Computed values

With DFT-r2SCAN, we obtain for Hf9Si9C16P2 in #8 (small pair separation) a closest separation of the P atom pair of 3.284 Å.